Simulation summary

| compound | symmetry | case | theory | remark | result |
|---|---|---|---|---|---|
| Ti2VW3N6 | Imm2 | - | r²SCAN | - | calculated E_g 0.00 eV |
| Hf2NbTi3C6 | C2/m | neutral Ti vacancy (site 2 of 2), 24-atom cell, from the pure elements | r²SCAN | doubtful: it includes the strain energy of another functional's geometry | formation enthalpy 9.03 eV |